Calculated properties

According to vdW-DF-cx, SbIn3Te6 (space group P21/m) has a mh* (harmonic average over directions) of 0.544 m_0.

At the PBEsol level, Sr₂Ca₂SbBiO (space group I4mm) shows a mh* (harmonic average over directions) of 0.220 m_0.

According to HISS, KHCl₂ (space group R3̄m) (remark: doubtful) has a mh* (harmonic average over directions) of 1.889 m_0.

According to r²SCAN+D3(BJ), C₆H₄BBrO₂ (space group C2/c) (-0.75% (001) biaxial strain) (remark: doubtful) has a mh* (harmonic average over directions) of 2.796 m_0.